Th2Al2C3 (No. 58)
functional: r2SCAN meta-GGA
incompressibility: 149 GPa

SmCr4Al8 (No. 139)
functional: r2SCAN+rVV10
incompressibility: 99 GPa

Sc7Cr8RhTe8O48 (No. 2)
functional: r2SCAN+U
incompressibility: 181 GPa

Ba7ZrTa8O16N8 (No. 6)
functional: r2SCAN meta-GGA
incompressibility: 160 GPa

CsK4CuAs2 (No. 194)
functional: r2SCAN+rVV10
incompressibility: 19 GPa

margarosanite (Ca2PbSi3O9)
functional: r2SCAN+rVV10
incompressibility: 78 GPa

Tb2NiGa (Amm2)
functional: r2SCAN meta-GGA
incompressibility: 67 GPa

CsSmGeS4 (P212121)
functional: r2SCAN meta-GGA
incompressibility: 23 GPa

Mg3In2S6 (No. 5)
functional: r2SCAN meta-GGA
incompressibility: 62 GPa

SrPdGa3 (No. 63)
functional: DFT (PBEsol)
incompressibility: 76 GPa

Hf2TiN3 (P63/mmc)
functional: r2SCAN meta-GGA
incompressibility: 267 GPa

Cu6TiVSe8 (F-43m)
functional: r2SCAN meta-GGA
incompressibility: 37 GPa

Ta24W7Pt (No. 225)
functional: r2SCAN meta-GGA
incompressibility: 229 GPa

Zr3Rh4Ga8 (No. 225)
functional: r2SCAN meta-GGA
incompressibility: 155 GPa

YZnGe (No. 194)
functional: r2SCAN meta-GGA
incompressibility: 85 GPa

MgZr6Sn (No. 187)
functional: DFT (PBEsol)
incompressibility: 99 GPa